Task: estimate the r²SCAN result for a freestanding (10-10) thin film (t = 1.27 nm) of Ti (space group P63/mmc) (10 atomic layers thick, outermost Ti layer on each side 0.85 Å from the subsurface layer before relaxation) (remark: magnetic here, unlike the bulk, perhaps spuriously).
Answer: relaxed interlayer spacing (layers 1 and 2 from the top) 0.804 Å, relaxed interlayer spacing (layers 2 and 3 from the top) 1.619 Å and relaxed interlayer spacing (layers 3 and 4 from the top) 0.868 Å

Task: estimate the r²SCAN molecular dynamics result for the recoil ejection of F from the surface of initially bare α-Al2O3(0001), then modified (added HF: 0.7 per nm²) (single recoil event of 8.389 eV, outermost F knocked outward at 0° to the surface normal, 1 F-Al bond to the substrate, 1.37 nm² supercell at 0 K) (remark: the fragment may still share charge with the slab where its flight was stopped).
Answer: force pulling the F back (at 6.05 fs) 3.96 eV/Å, force pulling the F back (at 13.03 fs) 3.07 eV/Å, force pulling the F back (at 19.8 fs) 2.28 eV/Å, force pulling the F back (at 28.77 fs) 1.53 eV/Å and force pulling the F back (at 39.27 fs) 0.76 eV/Å

Task: estimate the r²SCAN result for interstitially incorporated Ag in amorphous LaAlO3 (E_F = (E_VBM + E_CBM)/2) (remark: not checked against measurements; a learned potential made the glass).
Answer: most stable charge state 1 e

Task: estimate the r²SCAN result for a freestanding (010) thin film (t = 0.77 nm) of Rh1 Si1 (space group Pnma) (5 atomic layers thick, [001] transport direction, T = 300 K) (remark: not checked against measurements; magnetic here, unlike the bulk, perhaps spuriously; functionals differ widely on its moments).
Answer: ballistic conductance per width 2.37 G₀/nm, ballistic conductance per cross-sectional area 0.237 ×10¹⁵ S/m², ratio to the bulk's ballistic conductance per area 0.992, ratio to the bulk's conductivity (at the same constant relaxation time) 0.783 and share of the ballistic conductance in the majority spin channel 48 %

Q: What does harmonic transition-state theory on r²SCAN+rVV10//rev-vdW-DF2 give for the reaction TiCpCl* → Ti(Cp)* + Cl* on Si/Ti-terminated C54-TiSi2(131) (axes a < b < c) (remark: the same calculation in rev-vdW-DF2 missed its lab check on barriers)?
A: The log10 of the forward rate constant in s⁻¹ (200 °C) is 0.9, the log10 of the forward rate constant in s⁻¹ (300 °C) is 3.0, the log10 of the forward rate constant in s⁻¹ (400 °C) is 4.5 and the log10 of the backward rate constant in s⁻¹ (300 °C, per site at unit coverages) is 9.1.

Task: estimate the r²SCAN+rVV10 result for the reaction Zr-O + NH3 → Zr-NH2 + H-O of one molecule with one Zr-O bond in a-Zr2Al2O7 (at one 2.17 Å bond picked for a low transition state, with the attacked Zr bonded to 7 O, and the leaving O to 1 Al and 2 Zr at angles of 99° and 138° to the bond, before the molecule comes) (remark: a learned potential made the glass).
Answer: Bader charge of the attacked Zr 2.66 e and Bader charge of the leaving O -1.44 e

Task: estimate the ωB97M-V//ωB97X-D3(BJ) result for gaseous P(NEtMe)2(OH) (name: bis(ethylmethylamino)(hydroxy)phosphine).
Answer: change in the cation's energy on relaxing from the neutral's geometry -0.70 eV

Task: estimate the r²SCAN result for a substitutional As impurity at the Al site in Al1 N1 (μ_tot(q = -3) = 1 μB, μ_tot(q = -4) = 0 μB) (remark: one charge is never the lowest (negative U); an unsure charge correction; one charge would lose its carrier to a band).
Answer: mass-weighted displacement ΔQ between the charge states (-3/-4) 1.72 amu^½ Å and largest displacement of an atom between the charge states (-3/-4) 0.21 Å

Q: What does RPBE//r²SCAN+rVV10 give for bare Ir(100) following chlorine adsorption, 0.9 × 10¹⁴ cm⁻² Cl added (1.18 nm² surface cell) (remark: r2SCAN+rVV10 missed its lab check on level shifts)?
A: The work function is 5.33 eV and the change in work function from the unmodified surface is -0.07 eV.

Task: estimate the r²SCAN+rVV10//rev-vdW-DF2 result for the tungsten growth reaction WBr5(gas) + 5/4 SiH4(gas) → W(solid) + 5/4 SiBr4(gas) + 5/2 H2(gas) (remark: this method missed its lab check, putting depositions too far uphill).
Answer: electronic reaction energy -2.92 eV, reaction free energy with each gas at 1 bar (200 °C) -3.64 eV, reaction free energy with each gas at 1 bar (300 °C) -3.77 eV and reaction free energy with each gas at 1 bar (400 °C) -3.91 eV

Task: estimate the DD-PBE0 on HSE06 geometries result for a substitutional Sc impurity at the Hf site paired with a vacant O site in monoclinic HfO2 (space group P21/c) (charge 0, spin 1/2, on the O site with 3 Hf at a mean 2.08 Å, about C1 symmetry, nucleus: O with 3 Hf at 2.10 to 2.26 Å and 1 Sc at 2.23 Å, 4.43 Å from the atom with the most spin).
Answer: isotropic ¹⁷O hyperfine coupling a -11.3 MHz, axial ¹⁷O hyperfine coupling b (A∥ = a + 2b) -3.82 MHz, quadrupole coupling eQVzz/h of ¹⁷O 1.08 MHz and net spin on the atom (in its Voronoi cell) 0.055 electrons

Q: What does optB86b-vdW on r²SCAN geometries give for a substitutional Ir impurity at the Pd site in Pd2 Si1 (space group P-62m) (lowest-energy inequivalent site, rich limits bounded by the elemental phases or spontaneous vacancy formation, competing compounds not considered) (remark: not checked against measurements)?
A: The solution energy (Pd-rich, Ir from bulk Ir) is 0.32 eV and the solution energy (Si-rich, Ir from bulk Ir) is -0.69 eV.

Task: estimate the r²SCAN ΔSCF result for Pd on Ga's site in CuAu-I ordered InGaAs2 (space group P-4m2) (In and Ga in alternate (001) planes (the real alloy is mostly random), charge -1, atom: As with 1 Ga at 2.42 Å, 1 Pd at 2.44 Å and 2 In at 2.63 Å, 2.4 Å from the defect) (remark: such values missed their lab check; one k-point can split like atoms by about 0.3 eV).
Answer: core-level As 3d binding-energy shift (relative to the perfect crystal) -0.40 eV, initial-state part of the As 3d shift (relative to the perfect crystal) -0.19 eV and final-state (screening) part of the As 3d shift (relative to the perfect crystal) -0.21 eV

Q: What does HISS give for Sb on a lattice site paired with Te on a lattice site in Si (μ_tot(q = +1) = 0 μB, μ_tot(q = 0) = 1 μB) (remark: it has rearranged away from the named sites; depends on the cell's size; this method missed its lab check)?
A: The transition level above valence band (+1/0) is 1.35 eV and the transition level below conduction band (+1/0) is 0.07 eV.

Task: estimate the r²SCAN result for polar orthorhombic (Pca21) ZrO2 with La on 6.25% of the cation sites and compensating vacancies on 1.56% of the O sites ((001) layer under equibiaxial strain of -3%, one Zr30La2O63 special quasi-random cell, domain-wall-free switching through Pbcm with oxygen displaced across the cation layers) (remark: the same calculation in r2SCAN+rVV10 missed its lab check; real films switch at far lower fields).
Answer: intrinsic coercive field from the path's steepest slope (forward) 18.5 MV/cm and intrinsic coercive field from the path's steepest slope (backward) 19.2 MV/cm

Task: estimate the HSE06 on r²SCAN geometries result for (001) cleavage of O2 Ti1 (space group I41/amd) (O-terminated on both sides, anatase, cleavage through a 1.58 Å gap between atomic planes) (remark: not checked against measurements).
Answer: relaxed work of separation (both faces together, in the 1×1 cell) 2.18 J/m²

Task: estimate the r²SCAN+rVV10 result for the reaction Sr-O + HCl → Sr-Cl + H-O of one molecule with one Sr-O bond in a-SrTiO3 (one site picked for a low TS, d(Sr–O) = 2.66 Å, CN(attacked Sr) = 7 O, CN(leaving O) = 1 Ti + 3 Sr, angles to the bond at O = 81°, 107°, 136°) (remark: a learned potential made the glass; other bonds change too; the molecule falls apart with no barrier).
Answer: zero-point correction to the reaction energy (from the free gas and the empty glass) 0.14 eV

Task: estimate the rev-vdW-DF2//r²SCAN+rVV10 result for the reaction Ga(tfac)3* → Ga vacancy + Ga(tfac)3(g) (tfac = trifluoroacetylacetonate) at a top Ga atom (originally bonded to 3 F and 2 O) on fluorinated β-Ga2O3(010), with 11.6 F per nm² (1.37 nm² cell) (remark: not checked against measurements; a state may be metastable; crowded by its periodic images; the surface is metastable, as it has a lower form).
Answer: desorption energy of the etch product 2.67 eV

Task: estimate the PBE0-D3(BJ)//ωB97X-D3(BJ) result for the gas-phase dissociative ionization e⁻ + W(vtms)(CO)4 → W(CO)4 + SiMe3(vinyl)⁺ + 2 e⁻ (vtms: vinyltrimethylsilane) (remark: not checked against measurements).
Answer: thermochemical threshold energy at 0 K 11.00 eV

Q: What does r²SCAN+rVV10 give for polar orthorhombic (Pca21) Hf0.75Zr0.25O2 with Gd on 12.5% of the cation sites and compensating vacancies on 3.12% of the O sites (zero external stress, one special quasi-random Hf21Zr7Gd4O62 cell, domain-wall-free switching with interchange of the spacer and polar layers) (remark: not checked against measurements)?
A: The switching barrier is 48.6 meV per formula unit, the energy of the reversed state relative to the start, with the dopants left in place is 45.7 meV per formula unit and the spontaneous polarization (half the charge switched along c) is 41.7 μC/cm².

Task: estimate the r²SCAN result for AlN in the NaCl (B1) structure containing 8.33% zinc and 8.33% tin on the metal sites (stress-free, Al40Zn4Sn4N48 SQS supercell, one configuration) (remark: not checked against measurements).
Answer: lattice constant a 4.122 Å

Task: estimate the BEEF-vdW on rev-vdW-DF2 geometries result for an ordered monolayer of the alcohol C12H26O (R-OH → RO* + ½ H2, R = dodecyl) on bare NiAl(110) (3.46 molecules per nm², 2 per cell) (remark: not checked against measurements).
Answer: reaction energy per molecule (from the uncoated surface and the gas, negative if favourable) -1.50 eV and work function of the uncoated surface 4.89 eV

Q: What does RPBE give for Al diffusion along the Σ13 (510)[001] symmetric tilt grain boundary in fcc Cu (remark: the same calculation in r2SCAN missed its lab check; may depend on the cell's width)?
A: The migration barrier of the Al interstitial or interstitialcy (along [1-50]) is 1.60 eV.

Task: estimate the r²SCAN result for polar orthorhombic (Pca21) HfO2 with Al on 3.12% of the cation sites and P on 3.12% of the cation sites (zero external stress, one special quasi-random Hf30AlPO64 cell, domain-wall-free switching with interchange of the spacer and polar layers) (remark: not checked against measurements; a more distorted form of the stress-free polar phase is lower).
Answer: energy of the reversed state relative to the start, with the dopants left in place -15.9 meV per formula unit and spontaneous polarization (half the charge switched along c) 41.3 μC/cm²

Q: What does LDA give for Sr-doped antipolar orthorhombic Pbca HfO2 with 3.12% Sr on the cation sites and 1.56% charge-compensating O vacancies on the O sites (epitaxially strained to the (001) plane of the polar phase at +2% biaxial strain, in its own lowest-energy orientation, single Hf31SrO63 SQS) (remark: not checked against measurements)?
A: The energy relative to the polar Pca21 film is -32.1 meV per formula unit.

Q: What does ωB97M-V/SMD//B3LYP-D4 give for the H3PO4-mediated splitting of the Sc–O bond in the Sc(OH)2(H2O)-OSi(OH)3 cluster model of scandium silicate in aqueous media (3 additional explicit water molecules, 1 M etchant, pathway in which the metal first binds the incoming group) (remark: this method missed its lab check; includes the metal's uptake of water; the metal may hold too few waters; forms with a further bridge, which can be much lower, were left out)?
A: The Gibbs energy of the product complex relative to the separated reactants (25 °C) is -88.6 kJ/mol.

Q: What does LAK on r²SCAN geometries give for an O atom (bonded to 2 Ga and 1 Zn; 2.91 Å from the defect) at an O vacancy with one H 3.5 Å away (charge -1; as H on metal; the missing O was bonded to 1 In, 1 Ga and 1 Zn; the metals nearest to the vacant site are Zn at 1.7 Å, In at 1.9 Å, In at 2.4 Å, Zn at 3.3 Å and In at 3.4 Å) in In-Ga-Zn oxide (amorphous, 2:1:2 metal atomic ratio) (remark: such values missed their lab check; a learned potential made the glass; it may ionize in a larger cell; metals trap two of the electrons, and in HSE06 such forms are almost never as stable as charge +1)?
A: The quadrupole coupling C_Q of ¹⁷O is 4.26 MHz.

Q: What does harmonic transition-state theory on rev-vdW-DF2 give for the surface reaction Hf(CH3)(ads) + H(ads) → Hf(ads) + CH4(ads) on Hf/N-terminated HfN(100) (remark: this method missed its lab check on barriers; the saddle is only one stage's, and another may be higher; DFT didn't follow the whole path)?
A: The log10 of the backward rate constant in s⁻¹ (300 °C, per site at unit coverages) is 10.8.

Task: estimate the RPBE result for an adsorbed indium cluster of 2 atoms on clean TiC(100) (lowest total energy among the structures sampled, no cluster-surface reaction) (remark: the same calculation in r2SCAN+rVV10 missed its lab check).
Answer: binding energy per atom against isolated adatoms (positive if bound) -0.01 eV, energy to detach one atom as an isolated adatom -0.01 eV and binding energy per atom against free atoms (positive if bound) 1.63 eV

Q: What does HSE06 give for C on Si's site next to F on C's site in 4H-SiC (space group P63mc) (4H polytype, charge 0, spin 1/2, on the hexagonal site of Si and the quasi-cubic site of C, about Cs symmetry, nucleus: C with 1 C at 1.57 Å and 3 Si at 1.91 to 2.00 Å, 1.57 Å from the atom with the most spin)?
A: The principal ¹³C hyperfine value (smallest in size) is -24.5 MHz, the principal ¹³C hyperfine value (middle in size) is -25.7 MHz, the principal ¹³C hyperfine value (largest in size) is -26.8 MHz and the core-polarization part of the isotropic ¹³C hyperfine coupling is 2.94 MHz.

Task: estimate the binary-encounter-Bethe (BEB) theory on G0W0 levels//ωB97X-D3(BJ) result for gaseous Si(iPr)4 (name: tetraisopropylsilane) (remark: this method missed its lab check).
Answer: peak total electron-impact ionization cross section 40.2 Å²

Task: estimate the r²SCAN result for an O atom (bonded to 2 Ga and 2 Zn; 2.86 Å from the defect) at an O vacancy holding one H (charge +1; as H on metal; the missing O was bonded to 3 In and 1 Zn; nearest metals Zn at 1.9 Å, In at 2.1 Å, In at 2.2 Å, In at 2.8 Å and Zn at 3.0 Å) in amorphous In-Ga-Zn oxide (In:Ga:Zn = 5:1:3) (remark: such values missed their lab check; a learned potential made the glass).
Answer: quadrupole coupling C_Q of ¹⁷O 1.49 MHz and field-gradient asymmetry η 0.41